DFT results

compound & case & functional & remark & result \\
\hline
zircon-type HfSiO4 & P_Si-N_O pair, charge -1, spin 1/2, about C1 symmetry, nucleus: O with 1 Si at 1.61 Å and 2 Hf at 2.18 to 2.19 Å, 2.19 Å from the atom with the most spin, the higher in isotropic coupling's size of 2 such & r²SCAN on HSE06 geometries & this charge is never the stable one; in a test radical the isotropic part was over 25% off the all-electron value & Fermi contact hyperfine coupling a_iso of ¹⁷O 2.73 MHz; anisotropic ¹⁷O hyperfine coupling constant b (A∥ = a + 2b) -0.93 MHz \\
amorphous ternary oxide containing gallium and zinc in a mole ratio of 1 to 1 & Ga atom (with a share of the trapped electrons; neighbours O at 1.81, 1.86 and 1.88 Å; nearest metal Zn at 2.60 Å; 1.24 Å from the defect) at an O vacancy (charge 0; the missing O was bonded to 2 Ga and 1 Zn; nearest metals Ga at 1.2 Å, Ga at 1.6 Å, Zn at 2.1 Å, Zn at 2.8 Å and Ga at 3.2 Å) & LAK on r²SCAN geometries & such values missed their lab check; a learned potential made the glass; the sign means little, as η is near 1 & ⁷¹Ga quadrupolar coupling constant C_Q 11.7 MHz; η (EFG) 0.99 \\
V_O near the orthorhombic Hf0.5Zr0.5O2(100)/amorphous Al2O3 interface & 1.9 Å into the amorphous Al2O3 from interface 2, at a site bonded to 3 Al & HISS & one site in one model; shallow levels aren't counted; a lower structure may be missing & q_stable at E_F = E_VBM of orthorhombic Hf0.5Zr0.5O2 2 e; most stable charge state for E_F at the conduction band minimum of orthorhombic Hf0.5Zr0.5O2 0.00 e \\
GaP & Zr_Ga, net spin 1 μB at charge 0 and 2 μB at charge -1 & HISS & - & configuration coordinate displacement ΔQ for the 0/-1 transition 1.00 amu^½ Å; max. atomic displacement, 0/-1 0.03 Å \\